## YZr4Ru5 [P4/mmm], (101) surface, 9.6 Å film
HISS results
calculated band gap Eg: 0.0 eV

## V₅Al₂ intermetallic [C2/m], (001) face, 19.9 Å thin film
DFT-HSE06 results
density of states within about 0.2 eV of the Fermi energy: 0.643 states/eV per atom